Calculated properties

crystal  system  functional  remark  result
SiH3(NMe2) adsorbed on bare monoclinic HfO2(-111)  undissociated, 0.76 molecules/nm²  r²SCAN+rVV10  -  d_min(N_ads-Hf_surf) 2.37 angstrom; d_min(H_ads-Hf_surf) 1.98 angstrom; d_min(Si_ads-O_surf) 1.81 angstrom; maximum adsorption-induced Si–N bond length change 0.242 angstrom; maximum adsorption-induced Si–H bond length change 0.121 angstrom; maximum adsorption-induced C–N bond length change 0.029 angstrom
NHN on Hf/N-terminated HfN(100)  -  rev-vdW-DF2  the program warned about an electronic state  d_min(N–Hf), adsorbate N to surface Hf 2.00 angstrom; r(N–N) within the adsorbate 1.33 angstrom; adsorbate N–H bond length 1.03 angstrom